* cubic Sm3Au3Sb4 (I-43d), 121Sb Mössbauer effect: r2SCAN+rVV10 isomeric shift of Sb referred to InSb 0.52 mm/s, Sb quadrupole interaction eQV_zz 9.88 mm/s, Sb-site V_zz -22.5 ×10²¹ V/m², asymmetry parameter of the electric field gradient at Sb 0.00
* orthorhombic Pd8GaSb2 (Immm), 121Sb Mössbauer effect: r2SCAN isomeric shift of Sb referred to InSb 1.84 mm/s, Sb quadrupole interaction eQV_zz 1.48 mm/s, Sb-site V_zz -3.38 ×10²¹ V/m², asymmetry parameter of the electric field gradient at Sb 0.59
* trigonal TlTiSbO6 (P312), 121Sb Mössbauer effect: r2SCAN isomeric shift of Sb referred to InSb 8.09 mm/s, Sb quadrupole interaction eQV_zz -1.57 mm/s, Sb-site V_zz 3.59 ×10²¹ V/m², asymmetry parameter of the electric field gradient at Sb 0.00
* Y6ZnSb2 (P-62m), 121Sb Mössbauer spectrum: r2SCAN+rVV10 isomeric shift of Sb referred to InSb 1.79 mm/s, Sb quadrupole interaction eQV_zz 0.28 mm/s, Sb-site V_zz -0.65 ×10²¹ V/m², asymmetry parameter of the electric field gradient at Sb 0.00
* monoclinic La6Sb2Se3S (C2/m), 121Sb Mössbauer effect: r2SCAN+rVV10 isomeric shift of Sb referred to InSb 1.16 mm/s, Sb quadrupole interaction eQV_zz -0.37 mm/s, Sb-site V_zz 0.83 ×10²¹ V/m², asymmetry parameter of the electric field gradient at Sb 0.40
* cubic Pb2YSbO6 (Fm-3m), 121Sb Mössbauer effect: r2SCAN isomeric shift of Sb referred to InSb 8.75 mm/s, Sb quadrupole interaction eQV_zz 0.00 mm/s
* cubic Bi3SbAs4 (Pm-3m), 121Sb Mössbauer effect: r2SCAN+rVV10 isomeric shift of Sb referred to InSb -4.36 mm/s, Sb quadrupole interaction eQV_zz 0.00 mm/s
* tetragonal Ca2Rh4Sn3Sb (P-4m2), 121Sb Mössbauer effect: r2SCAN isomeric shift of Sb referred to InSb 1.67 mm/s, Sb quadrupole interaction eQV_zz 5.80 mm/s, Sb-site V_zz -13.2 ×10²¹ V/m², asymmetry parameter of the electric field gradient at Sb 0.00
* orthorhombic La5Sb2Te2 (Cmce), 121Sb Mössbauer effect: r2SCAN+rVV10 isomeric shift of Sb referred to InSb 1.25 mm/s, Sb quadrupole interaction eQV_zz 2.34 mm/s, Sb-site V_zz -5.34 ×10²¹ V/m², asymmetry parameter of the electric field gradient at Sb 0.15
* trigonal SrPdSbO6 (P312), 121Sb Mössbauer effect: r2SCAN isomeric shift of Sb referred to InSb 7.30 mm/s, Sb quadrupole interaction eQV_zz -2.32 mm/s, Sb-site V_zz 5.29 ×10²¹ V/m², asymmetry parameter of the electric field gradient at Sb 0.00
* SbPOF8 (P21/c), 121Sb Mössbauer spectrum: r2SCAN+rVV10 isomeric shift of Sb referred to InSb 9.92 mm/s, Sb quadrupole interaction eQV_zz -5.28 mm/s, Sb-site V_zz 12.1 ×10²¹ V/m², asymmetry parameter of the electric field gradient at Sb 0.24
* monoclinic Ca3SbP (C2/m), 121Sb Mössbauer effect: r2SCAN+rVV10 isomeric shift of Sb referred to InSb 1.55 mm/s, Sb quadrupole interaction eQV_zz -1.69 mm/s, Sb-site V_zz 3.85 ×10²¹ V/m², asymmetry parameter of the electric field gradient at Sb 0.91
* NaTiSbO5 (C2/c), 121Sb Mössbauer spectrum: r2SCAN isomeric shift of Sb referred to InSb 8.81 mm/s, Sb quadrupole interaction eQV_zz 2.15 mm/s, Sb-site V_zz -4.90 ×10²¹ V/m², asymmetry parameter of the electric field gradient at Sb 0.25
* orthorhombic AuSn3Sb2 (Immm), 121Sb Mössbauer effect: r2SCAN+rVV10 isomeric shift of Sb referred to InSb -2.38 mm/s, Sb quadrupole interaction eQV_zz 5.64 mm/s, Sb-site V_zz -12.9 ×10²¹ V/m², asymmetry parameter of the electric field gradient at Sb 0.85
* trigonal FeGeSbO6 (P-31c), 121Sb Mössbauer effect: r2SCAN isomeric shift of Sb referred to InSb 8.01 mm/s, Sb quadrupole interaction eQV_zz -2.52 mm/s, Sb-site V_zz 5.74 ×10²¹ V/m², asymmetry parameter of the electric field gradient at Sb 0.00
* tetragonal Zr2Ti2SbAs (I4mm), 121Sb Mössbauer effect: r2SCAN isomeric shift of Sb referred to InSb 2.38 mm/s, Sb quadrupole interaction eQV_zz -1.73 mm/s, Sb-site V_zz 3.94 ×10²¹ V/m², asymmetry parameter of the electric field gradient at Sb 0.00
* rhombohedral Na4BiSb3Te8 (R-3m), 121Sb Mössbauer effect: r2SCAN+rVV10 isomeric shift of Sb referred to InSb -7.22 mm/s, Sb quadrupole interaction eQV_zz -0.62 mm/s, Sb-site V_zz 1.42 ×10²¹ V/m², asymmetry parameter of the electric field gradient at Sb 0.26
* Sn2SbO6 (P42/mnm), 121Sb Mössbauer spectrum: r2SCAN isomeric shift of Sb referred to InSb -0.65 mm/s, Sb quadrupole interaction eQV_zz -2.00 mm/s, Sb-site V_zz 4.56 ×10²¹ V/m², asymmetry parameter of the electric field gradient at Sb 0.58
* monoclinic Fe2SbTe3 (Pm), 121Sb Mössbauer effect: r2SCAN isomeric shift of Sb referred to InSb -0.59 mm/s, Sb quadrupole interaction eQV_zz -12.37 mm/s, Sb-site V_zz 28.2 ×10²¹ V/m², asymmetry parameter of the electric field gradient at Sb 0.59
* orthorhombic LuAc2SbO7 (Imma), 121Sb Mössbauer effect: r2SCAN isomeric shift of Sb referred to InSb 7.62 mm/s, Sb quadrupole interaction eQV_zz -5.51 mm/s, Sb-site V_zz 12.6 ×10²¹ V/m², asymmetry parameter of the electric field gradient at Sb 0.21
* tetragonal Sc5Au2Sb (I4/mcm), 121Sb Mössbauer effect: r2SCAN isomeric shift of Sb referred to InSb 1.70 mm/s, Sb quadrupole interaction eQV_zz 3.33 mm/s, Sb-site V_zz -7.59 ×10²¹ V/m², asymmetry parameter of the electric field gradient at Sb 0.00
* rhombohedral MgSb2Te4 (R-3m), 121Sb Mössbauer effect: r2SCAN+rVV10 isomeric shift of Sb referred to InSb -6.49 mm/s, Sb quadrupole interaction eQV_zz -0.23 mm/s, Sb-site V_zz 0.53 ×10²¹ V/m², asymmetry parameter of the electric field gradient at Sb 0.00
* tetragonal Rb2FeSbF6 (I4/mmm), 121Sb Mössbauer effect: r2SCAN isomeric shift of Sb referred to InSb -8.47 mm/s, Sb quadrupole interaction eQV_zz 32.13 mm/s, Sb-site V_zz -73.3 ×10²¹ V/m², asymmetry parameter of the electric field gradient at Sb 0.01
* tetragonal Nb8Co2RhSb4 (I-42m), 121Sb Mössbauer effect: r2SCAN isomeric shift of Sb referred to InSb 2.25 mm/s, Sb quadrupole interaction eQV_zz -2.78 mm/s, Sb-site V_zz 6.33 ×10²¹ V/m², asymmetry parameter of the electric field gradient at Sb 0.02